| Formula | Symmetry | Theory | Cell volume per atom [Å3/atom] |
|---|---|---|---|
| GePb3C3Sn | R3m, no. 160 | LDA | 20.4 |